[HSEsol] O3Ti2, thin (11-20)-oriented layer, about 8 Å thick, with Se for the outermost O: computed band gap = 0.0 eV
[HSE12s] Co5Ga6 in #12: electronic density of states near the Fermi level (within about 0.4 eV) = 0.278 states/eV per atom